{"formula": "the second transition state in the aqueous cleavage of the Ta-N bond of TaO(OH)2-NHTaO(OH)2 (a cluster model of the oxidised surface of a nitride of Ta) by F⁻", "case": "3 further explicit waters, etchant at 1 mol/L, a path on which the metal first binds the new group; at this point: Ta-N breaks", "xc": "B3LYP-D4/C-PCM", "Ta(central)–N(leaving) bond length [angstrom]": 3.383, "imag. freq. (abs. value) [cm⁻¹]": 36}
{"formula": "gaseous Ta(NtBu)F2", "case": "name: (tert-butylimido)difluorotantalum", "xc": "ωB97X-D3(BJ)", "distance between the tantalum and nitrogen atoms [angstrom]": 1.754, "centre-to-ligand Ta–F distance [angstrom]": 1.900, "angle F-Ta-F [°]": 130, "fluorine–tantalum–nitrogen angle [°]": 115}
{"formula": "gaseous Ta(NEt2)3", "case": "name: tris(diethylamido)tantalum", "xc": "ωB97X-D3(BJ)", "centre-to-ligand Ta–N distance [angstrom]": 1.968, "smallest angle between two Ta–N bonds at the same Ta atom [°]": 118, "largest ∠N–Ta–N [°]": 121}
{"formula": "gaseous Ta(NtBu)(OH)2", "case": "name: (tert-butylimido)dihydroxotantalum", "xc": "ωB97X-D3(BJ)", "distance between the tantalum and nitrogen atoms [angstrom]": 1.767, "centre-to-ligand Ta–O distance [angstrom]": 1.920, "nitrogen–tantalum–oxygen angle [°]": 118, "angle O-Ta-O [°]": 124}